DFT results

Compound  Symmetry  Case  Theory  Remark  Result
*BBB → *B2 + *B over Mo(110)  -  -  rev-vdW-DF2  not checked against measurements  ΔE_rxn (species adsorbed separately) 0.69 eV
SiBrI on Si-terminated TiSi(210) (b < c < a setting)  -  -  r2SCAN+rVV10//rev-vdW-DF2  the same calculation in rev-vdW-DF2 missed its lab check  formation energy referenced to gas-phase HBr, SiH4, HI and H2 -2.87 eV
excess Mo atom in non-crystalline TiO2  -  charge state +6, averaged over cells  r2SCAN+rVV10 on r2SCAN geometries  not checked against measurements; a learned potential made the glass; a saddle is unconfirmed; a lower path may be missing  activation barrier for moving 10 Å from the ground-state site 5.64 eV
reaction RuO2I(g) + e⁻ → RuOI⁺(g) + O⁻(g) + e⁻  -  -  CCSD(T)//ωB97X-D3(BJ)  not checked against measurements; some of this molecule's thresholds have a large triples correction; a ground state's spin is unsure  thermochemical reaction threshold ΔE(0 K) 12.66 eV
Y3Ge4  Cmcm  r2SCAN structure, axes a < b < c  r2SCAN + spin-orbit coupling + Boltzmann transport with a constant relaxation time  the same calculation in r2SCAN missed its lab check on Hall coefficients for a constant mean free path  295 K ordinary Hall coeff. (low field, B along a, − for electrons, + for holes) 7.17 ×10⁻¹⁰ m³/C; low-field Hall coefficient R0 for H ∥ b at T = 295 K 12.0 ×10⁻¹⁰ m³/C; initial slope dρ_H/dB of the ordinary Hall resistivity at 295 K for B ∥ c (negative if electron-like) 10.3 ×10⁻¹⁰ m³/C; directional mean of the ordinary Hall coefficient for ωcτ ≪ 1 at 295 K (RH < 0 for electrons) 9.81 ×10⁻¹⁰ m³/C
an isolated pair of neutral F and Na atoms  -  lowest electronic state found, head-on collision, by centre-of-mass energy  scalar-relativistic r2SCAN  not checked against measurements  minimum internuclear distance at a collision energy of 1 eV 1.346 Å; minimum internuclear distance at a collision energy of 3 eV 1.293 Å; minimum internuclear distance at a collision energy of 10 eV 1.171 Å; minimum internuclear distance at a collision energy of 30 eV 0.977 Å; minimum internuclear distance at a collision energy of 100 eV 0.674 Å; minimum internuclear distance at a collision energy of 300 eV 0.4781 Å
gaseous BMe2F  -  name: fluorodimethylborane  binary-encounter-Bethe (BEB) theory on Hartree-Fock orbitals with an ωB97M-V threshold  not checked against measurements  electron-impact total ionization cross section (TICS) at 12 eV 0.0712 Å²; electron-impact total ionization cross section (TICS) at 15 eV 0.397 Å²; electron-impact total ionization cross section (TICS) at 20 eV 2.04 Å²; electron-impact total ionization cross section (TICS) at 30 eV 4.84 Å²; electron-impact total ionization cross section (TICS) at 50 eV 7.41 Å²; electron-impact total ionization cross section (TICS) at 70 eV 8.14 Å²
gas-phase dissociative electron attachment e⁻ + Ir(allyl)(CO)3 → Ir(allyl)(CO)2⁻ + CO  -  -  r2SCAN-D4//ωB97X-D3(BJ)  not checked against measurements  thermochemical reaction threshold ΔE(0 K) 0.23 eV
wurtzite Al0.75Sc0.25N with Y on 8.33% of the cation sites  -  (0001) film at -1% biaxial strain, one quasi-random Al32Sc12Y4N48 cell, uniform polarization reversal through the layered hexagonal structure  GGA-PBEsol  the same calculation in r2SCAN+rVV10 missed its lab check; real films switch at far lower fields  forward-switching intrinsic Ec, from the steepest gradient of the energy–polarization path 26.2 MV/cm; theoretical intrinsic coercivity from the steepest slope of the polarization-reversal path, backward 25.0 MV/cm
Ga2O3 with an amorphous structure  -  Ga atom (neighbours O at 1.88, 1.91, 1.95, 1.95 and 2.06 Å; nearest metal Ga at 2.87 Å; 3.17 Å from the defect) at interstitial H (charge 0; as unbonded H; nearest metals Ga at 2.6 Å, Ga at 2.9 Å, Ga at 2.9 Å, Ga at 2.9 Å and Ga at 3.0 Å)  LAK on r2SCAN geometries  a learned potential made the glass; the structure isn't a minimum in HSE06; the isotropic part lacks core polarization; this form is never the stable one in HSE06  a_iso for ⁶⁹Ga -12.4 MHz; principal value of A(⁶⁹Ga) with the smallest magnitude -11.6 MHz; intermediate-magnitude principal value of the ⁶⁹Ga hyperfine tensor -12.6 MHz; largest-magnitude ⁶⁹Ga A-tensor principal component -13.0 MHz
electron-impact cracking of TeF2 gas to TeF⁺ + F + 2e⁻  -  -  B2GP-PLYP-D3(BJ)//ωB97X-D3(BJ)  not checked against measurements  thermochemical reaction threshold ΔE(0 K) 12.69 eV
diamond cubic Si  Fd-3m  interstitial C next to interstitial N, charge 0, spin 1/2, about Cs symmetry, nucleus: Si with 4 Si at 2.33 to 2.36 Å, 5.14 Å from the atom with the most spin, mean of 2 alike  HSE  -  Voronoi spin population of the atom 0.015 electrons; site-projected net spin of s character (PAW sphere) 0.002 electrons; p-projected spin magnetization within the atom's PAW sphere 0.005 electrons
isolated neutral Na–Al atom pair  -  CM-frame energies, classical scattering off the repulsive wall of the lowest electronic state found  scalar-relativistic CCSD(T)  not checked against measurements  diffusion cross-section Q⁽¹⁾ at E = 100 eV 2.31 Å²; diffusion cross-section Q⁽¹⁾ at E = 300 eV 1.31 Å²; diffusion cross-section Q⁽¹⁾ at E = 1000 eV 0.529 Å²; diffusion cross-section Q⁽¹⁾ at E = 3000 eV 0.211 Å²
reaction H2NCH2CH2NH2(g) + e⁻ → NH2CHCH2NH2⁺(g) + H⁻(g) + e⁻  -  parent molecule: ethylenediamine  PBE0-D3(BJ)//ωB97X-D3(BJ)  not checked against measurements  thermochemical reaction threshold ΔE(0 K) 8.54 eV
splitting of Co(CH2CCH2)(CO)2* into co-products Co(CO)2* and CH2CCH2* on the (0001) face of cobalt  -  -  harmonic transition-state theory on rev-vdW-DF2  this method missed its lab check on barriers; the program warned about an electronic state  log10 of the reverse rate coefficient in s⁻¹ per surface site at 300 °C, for unit coverages of the reacting species 11.1
SiC  F-43m, no. 216  recoiling C atom, single 39.1 eV recoil along [0.32 -0.48 1] in a 184-atom cell at 0 K, 4-fold Si coordination, launched 26° from the vector to a bonded neighbour, initial line of flight passing 0.8 Å from the Si atom 1.7 Å ahead  r2SCAN molecular dynamics  -  primary knock-on atom (PKA) kinetic energy Ek at a simulation time of 24.53 fs 8.08 eV; primary knock-on atom (PKA) kinetic energy Ek at a simulation time of 36.09 fs 4.32 eV; primary knock-on atom (PKA) kinetic energy Ek at a simulation time of 53.63 fs 1.09 eV; primary knock-on atom (PKA) kinetic energy Ek at a simulation time of 81.19 fs 1.04 eV; primary knock-on atom (PKA) kinetic energy Ek at a simulation time of 121.27 fs 1.29 eV; primary knock-on atom (PKA) kinetic energy Ek at a simulation time of 182.28 fs 0.18 eV
a Si dangling bond (backed by one Ge, one O and one Si) near the interface of HfO2/SiO2 on Si0.75Ge0.25(001) strained to Si  -  0.6 Å into the Si0.75Ge0.25 from interface 1, the upper (001) face of Si0.75Ge0.25 against SiO2, total charge 0, reaction: Si-H → H in one of that atom's back bonds  r²SCAN  one path at one site in one model; the same calculation in HSE06 missed its lab check  forward activation energy 2.13 eV
α-Al2O3  R-3c  Cr on Al's site, charge 0, spin 3/2, about C3 symmetry, nucleus: Al with 6 O at 1.85 to 1.99 Å, 2.64 Å from the atom with the most spin  HSE  -  aluminum-27 nuclear quadrupole coupling eQV_zz/h 2.84 MHz; electric field gradient asymmetry parameter 0.00; Voronoi spin population of the atom 0.002 electrons
m-phase Hf0.5Zr0.5O2 (P21/c) with a germanium content of 25% of all cations  -  zero pressure, one Hf12Zr12Ge8O64 SQS  DFT-LDA  not checked against measurements; the monoclinic phase is strongly distorted  average ion-clamped dielectric constant ε∞ 5.05
an intermediate of the gas-phase ligand exchange Ir(C2H4)2Cp + AlH3 → IrH(C2H4)2 + AlH2Cp  -  singlet, with both the old and the new bonds  ωB97X-D3(BJ)  -  Ir-C bond length (bond that breaks during the reaction) 2.27 Å; Mayer bond order (MBO) of the Ir–C bond cleaved during the reaction 0.99; Al-H bond length (bond that breaks during the reaction) 1.85 Å; Mayer bond order (MBO) of the Al–H bond cleaved during the reaction 0.39; Ir–H distance (bond formed in the reaction) 1.68 Å; Ir-H MBO (bond formed on reaction) 0.54
isolated neutral Mo–Ru atom pair  -  lowest-energy electronic solution found  scalar-relativistic r2SCAN  -  HOMO eigenvalue at an interatomic distance of 1.3 Å -3.30 eV; HOMO eigenvalue at an interatomic distance of 1.4 Å -3.05 eV; HOMO eigenvalue at an interatomic distance of 1.5 Å -3.02 eV; HOMO eigenvalue at an interatomic distance of 1.6 Å -3.26 eV; HOMO eigenvalue at an interatomic distance of 1.8 Å -3.61 eV; HOMO eigenvalue at an interatomic distance of 2 Å -3.73 eV
rutile SnO2  P42/mnm  Mo on Sn's site, charge +2, atom: Sn with 6 O at 2.02 to 2.18 Å, 3.2 Å from the defect  PBEsol ΔSCF on r2SCAN geometries  such values missed their lab check, which had only other elements  Sn 3d core-level binding energy shift from the defect-free crystal 0.92 eV
a shorted capacitor of monoclinic (P21/c) ZrO2 (001) between Mo(110) electrodes  -  8 cation planes thick, clamped to the polar phase's lattice, twofold axis a along the polar phase's long axis, bcc Mo strained to fit the film, abrupt single-domain model, at the narrower of its two interfaces  r2SCAN+rVV10  not checked against measurements  areal number density of film O to electrode Mo contacts 13.8 per nm²; smallest interatomic separation between film-side O and electrode-side Mo 2.07 Å; average O(film)–Mo(electrode) bond length 2.20 Å; areal number density of film Zr to electrode Mo contacts 25.0 per nm²; smallest interatomic separation between film-side Zr and electrode-side Mo 2.83 Å; average Zr(film)–Mo(electrode) bond length 3.34 Å
H-covered Al(111) at a coverage of 21.8 H atoms/nm², starting from the clean surface  -  reaction H(g) → H(surface), surface unit cell of 0.83 nm²  r2SCAN+rVV10  this method missed its lab check; a rebuilt layer, which a real surface needn't reach  mean ΔE_rxn from zero up to this coverage -2.28 eV
transition state in the aqueous cleavage of the Si-H bond of Si(SiH3)3-H (a cluster model of silicon) by two HF  -  3 further explicit waters, etchant at 1 mol/L, its parts already together, direct path with no adduct; at this point: Si-F forms, Si-H breaks and 5 H transfers  B3LYP-D4/C-PCM  -  Si(central)–H(leaving) bond length 1.785 Å; imaginary frequency (absolute value) 902 cm⁻¹; silicon–fluorine separation along the forming bond 1.799 Å; ∠(incoming group···central atom–leaving group) 179 degrees
SiHI3_ad → SiI3_ad + H_ad on TiSi2(021) (C49 phase, Si termination, axes b > c > a)  -  -  rev-vdW-DF2  not checked against measurements; the surface itself rearranges; an adsorbate has partly split  ΔE_rxn (species adsorbed separately) -1.10 eV
NiAl(110) (clean surface)  -  O atom (bonded to C; O-C 1.16 Å; one of 2 alike) of intact adsorbed Ni(CO)4, 1.08 nm⁻² coverage  RPBE ΔSCF on r2SCAN+rVV10 geometries  not checked against measurements; partly dissociated, with a bond stretched by over 18%; at best metastable, as a reacted form is lower  O 1s core-level shift (CLS) from O bound to C in gas-phase Ni(CO)4 after conversion to the vacuum scale by adding the adsorbate-free surface's work function -3.80 eV
SiCl4 on TiN(111) capped by 1 ML O in the N lattice sites of the next layer  -  molecularly adsorbed at 1.08 per nm²  r2SCAN+rVV10  not checked against measurements; an idealized termination  Ead (negative values indicate attraction to the surface) -0.43 eV
thermal ALD of Ni2Si on Ni-terminated δ-Ni2Si(100) (axes b < a < c) from Ni(iPr-amd)2, then SiH2Cl2  -  doses: 10 Pa for 2 s then 100 Pa for 10 s, with 5 s purges, iPr-amd: N,N'-diisopropylacetamidinate  a mean-field microkinetic model on rev-vdW-DF2 (worse than guessing on published processes)  this model missed its lab check; growth from the precursor alone may be false; the model has no sink for the precursor's carbon, so any that stays limits growth; some by-products' volatility is assumed; by-products leave only because the model's crowding weakens their binding; self-limited growth, off the film's composition, with solid C favoured  net GPC (Ni, 100 °C) 0.98 atoms/nm²; net GPC (Si, 100 °C) 1.8 atoms/nm²
β-MoSi2  -  nickel interstitial (Ni_{i})  r²SCAN  may be far off, from a poor partition  QTAIM charge of the Ni atom with the defect in the 0 charge state -2.36 e
gas-phase reaction GaH2(NEtMe) → GaH2 + NEtMe  -  -  r2SCAN-D4//PBE0-D3(BJ)  not checked against measurements  BDE_298 313.3 kJ mol⁻¹
zinc-blende SiGe  F-43m, no. 216  silver at the silicon position (Ag_{Si}), alloy with ordered site occupancies, energetically preferred defect structure taken separately for each charge  r²SCAN  the spin is unsure; not checked against measurements  one third of the trace of the isotropic elastic dipole tensor, Tr(P)/3, in the 0 charge state (positive if the defect expands the lattice) 3.7 eV